First-principles data

1. tetragonal GaAl2P3 in I-4m2, (100) surface plane, 5.8-Å-thick slab: DFT-LDA calculated min. direct gap 0.515 eV